Calculated properties

Q: What does DFT (r2SCAN) give for KHoW2O8 [C2/c, #15] (at 600 kelvin)?
A: The median mean free path of heat-carrying phonons is 4.6 nm, the median vg of heat-carrying phonons is 2.3 km s⁻¹ and the median phonon scattering time for heat-carrying modes is 2.4 ps.